First-principles data

[DFT-r2SCAN] Ti6Nb5Au [Immm]: energy of formation = -0.04 eV per atom
[r2SCAN+U] Ag5CoF8 [I-4]: energy of formation = -1.43 eV per atom
[DFT-r2SCAN] CoPt5As [P4/mmm]: volume = 15.6 Å³ per atom
[DFT-r2SCAN] Sc4CS [Imma]: mean Bader charge (Sc) = 1.18 e, mean Bader charge (C) = -2.94 e, mean Bader charge (S) = -1.80 e